one Kr atom on unsupported pristine single-layer graphene, at the top of the permeation barrier by RPBE-D3(0) on r²SCAN+rVV10 geometries (remark: bonds of the sheet break open) → size of the largest atomic moment that opposes the main one (in its PAW sphere) 0.17 μB, size of the largest atomic moment (in its PAW sphere) 0.48 μB
single Cl2 molecule on suspended graphene with a one-ring hexavacancy whose 6 edge carbons are substituted by oxygen, dissociated by HSE06-D3(BJ) on r²SCAN+rVV10 geometries (remark: some fragments have no bond to the sheet; one such state, which may not be the lowest) → size of the largest atomic moment that opposes the main one (in its PAW sphere) 0.20 μB, size of the largest atomic moment (in its PAW sphere) 0.20 μB
individual He atom on a defect-free, free-standing trigonal prismatic (1H) WSe2 monolayer, in its well within the opening by RPBE-D3(0) on r²SCAN+rVV10 geometries → size of the largest atomic moment that opposes the main one (in its PAW sphere) 0.44 μB, size of the largest atomic moment (in its PAW sphere) 0.44 μB
one F atom on free-standing monolayer h-BN with a single B vacancy, at the transition state for passing through by HSE06-D3(BJ) on r²SCAN+rVV10 geometries → size of the largest atomic moment that opposes the main one (in its PAW sphere) 0.64 μB, size of the largest atomic moment (in its PAW sphere) 0.64 μB, calculated Eg at Γ (71-atom periodic sheet) 3.61 eV
single chlorine atom on an unsupported h-BN monolayer missing one boron atom, where the atom lands by RPBE-D3(0) on r²SCAN+rVV10 geometries → size of the largest atomic moment that opposes the main one (in its PAW sphere) 0.53 μB, size of the largest atomic moment (in its PAW sphere) 0.53 μB
one He atom on free-standing monolayer 1H-MoS2 with two neighbouring S vacancies in the upper face, at the top of the permeation barrier by rev-vdW-DF2 on r²SCAN+rVV10 geometries → size of the largest atomic moment that opposes the main one (in its PAW sphere) 0.34 μB, size of the largest atomic moment (in its PAW sphere) 0.34 μB